{"compound": "In2 Se1 Te1", "space_group": "P3m1, trigonal", "system": "ordered P3m1 structure with 0% unlike-atom pairs", "method": "TM", "remark": "doubtful: it includes the strain energy of another functional's geometry", "energy relative to the P-6m2 order with 33% unlike pairs [meV/atom]": 0.084}
{"compound": "Ga2 Se1 Te1", "space_group": "P3m1, trigonal", "system": "ordered P3m1 structure with 33% unlike-atom pairs", "method": "DFT-LDA", "remark": "doubtful: it includes the strain energy of another functional's geometry", "energy relative to the P-6m2 order with 33% unlike pairs [meV/atom]": 0.803}
{"compound": "C1 Ga1 Nb1 Zr1", "space_group": "P3m1, trigonal", "system": "ordered P3m1 structure with 33% unlike-atom pairs", "method": "HSE06 hybrid DFT", "remark": "doubtful: it includes the strain energy of another functional's geometry", "energy relative to the P-6m2 order with 33% unlike pairs [meV/atom]": -2.615}